[MACE-MPA-0 (machine-learned potential)] In4PdNi3Sr4 [Pm]: formation energy = -0.4 eV/atom
[MACE-MPA-0 (machine-learned potential)] BiSnSrBaO6 [F-43m]: formation energy = -2.1 eV/atom